compound & symmetry & case & method & remark & result \\
\hline
InBi & F-43m & (110) surface, 7.1 Å film & PBEsol & doubtful & density of states within about 0.2 eV of the Fermi energy 0.129 states/eV per atom \\
(100) BaAl₄ surface & I4/mmm, No. 139 & 9.1 Å film & PBEsol & - & density of states within about 0.2 eV of the Fermi energy 0.494 states/eV per atom \\
(100) Co₄Pt₂Ni surface & C2/m, No. 12 & 12.7 Å film & optB88-vdW & - & density of states within about 0.2 eV of the Fermi energy 1.237 states/eV per atom; spin polarisation of the electronic states near the Fermi level -67.75 %; largest single-site spin moment (m_max) 1.906 μB \\
SrLa & - & (11-20) film, about 12 Å thick, with Na for the outermost Sr & PBEsol & - & density of states within about 0.2 eV of the Fermi energy 1.561 states/eV per atom \\
(10-10) ZrN surface & P6₃/mmc, No. 194 & 13.8 Å film & rev-vdW-DF2 & - & density of states within about 0.2 eV of the Fermi energy 0.374 states/eV per atom \\
(0001) D019 MgCd₃ surface & - & 10.0 Å film & LDA & doubtful & density of states within about 0.2 eV of the Fermi energy 0.374 states/eV per atom \\
(0001) W₃Mo surface & R-3m, No. 166 & 4.6 Å film & PBE & doubtful & density of states within about 0.2 eV of the Fermi energy 0.657 states/eV per atom \\
NbRu3Al2 & P-3m1 & - & PBE & - & density of states within about 0.2 eV of the Fermi energy 0.456 states/eV per atom; arithmetic mean of the Voigt and Reuss shear moduli 108.2 GPa; E_Hill 279.0 GPa; elastic constant C11 371.6 GPa; elastic constant C12 142.4 GPa; elastic constant C13 151.5 GPa \\